With Boltzmann equation in r2SCAN+rVV10, we obtain for TlGe3SbTe5 (R3m) a relative coherence contribution to the lattice thermal conductivity at 300 K (BTE, r2SCAN) of 29.01 %, a lattice thermal conductivity anisotropy ratio κ_max/κ_min at 300 K (BTE, r2SCAN) of 2.01, a minimum over directions of the lattice thermal conductivity κl at 300 K from r2SCAN Boltzmann transport of 0.53 W/m·K, a mean relative phonon linewidth at 300 K (BTE, r2SCAN) of 3.83 % and a r²SCAN+rVV10 κl,avg at T = 300 K of 0.881 W/m·K. Calculations on Ti3MoGa2 intermetallic (Cmmm) with r2SCAN yield a bulk modulus B0 of 149 GPa. With r2SCAN+rVV10, we obtain for Mg5ZnN4 (Pmmn) an enthalpy of formation of -0.74 eV/atom. With r2SCAN, we obtain for lithium strontium silver antimonide (Li2SrAg2Sb2) (R-3m) a total magnetic moment per atom of 0.00 μB/atom. With r2SCAN, we obtain for a (110)-oriented Mg2GaSbN4 surface (Pmn2_1) a surface energy per unit area of 1.44 J/m^2. Calculations on the (110) surface of TaW8 (I4/mmm) with r2SCAN+rVV10 yield a surface energy per unit area of 3.82 J/m^2. With r2SCAN, we obtain for barium yttrium sulfide (BaY2S4) (Pnma) an a-axis lattice thermal conductivity at 300 K (r2SCAN, phonon BTE) of 2.34 W/m·K, a component of the lattice thermal conductivity tensor along b at 300 K (DFT-r2SCAN, BTE) of 4.77 W/m·K, a phonon thermal conductivity along the c axis at 300 K from r2SCAN Boltzmann transport calculations of 2.30 W/m·K, a Λ50 at 300 K (phonon BTE, r2SCAN) of 40.5 nm, an isotope-pure κph at T = 300 K, averaged over directions (BTE, r2SCAN) of 3.16 W/m·K and a 4-phonon to total scattering rate ratio for heat-carrying modes (phonon BTE, r2SCAN, 300 K) of 4.0 %. With HSE06, we obtain for silver indium tungsten oxide (AgInW2O8) (P2/c) a high-frequency dielectric constant of 4.32, a lowest zone-center optical phonon frequency of 51 1/cm and an ω_max(Γ) with LO–TO splitting of 994 1/cm.